Calculated properties

vdW-DF3-opt2 predicts that PdS6Cl2 (P21/c, No. 14) has a formation energy of -0.20 eV/atom.

DFT-r2SCAN predicts that CaRh3 (R-3m, No. 166) has a formation energy of -0.28 eV/atom.

DFT-r2SCAN predicts that WSiB (Cmcm, No. 63) has a formation energy of -0.10 eV/atom.

DFT-r2SCAN predicts that AcAgO2 (R-3m, No. 166) has a formation energy of -2.32 eV/atom.

HSE06+D3 gives GaAlS3 (Cmc21, No. 36) a formation energy of -1.04 eV/atom.

DFT-r2SCAN gives Ga5Al(BO3)6 (P-3) a formation energy of -2.44 eV/atom.

DFT-r2SCAN predicts that Rb2Re3Se6 (C2/c, No. 15) has a formation energy of -0.80 eV/atom.

r2SCAN+rVV10 gives alpha-ThSiO4 a formation energy of -3.67 eV/atom. As measured, it has a formation enthalpy of -2117.5 kJ/mol (thorite, 298.15 K).

DFT-r2SCAN predicts that KBiCo2O6 (P312, No. 149) has a formation energy of -1.32 eV/atom.

DFT-r2SCAN predicts that Zr3Si5 (P-62m) has a formation energy of -0.58 eV/atom.

r2SCAN+rVV10 gives CdI2 (P42/nmc, No. 137) a formation energy of -0.68 eV/atom. Experiment gives CdI2 (phase not stated) a formation enthalpy of -48 kcal/mol (298 K).

r2SCAN+rVV10 predicts that Li4TeI2 (P-3m1) has a formation energy of -1.21 eV/atom.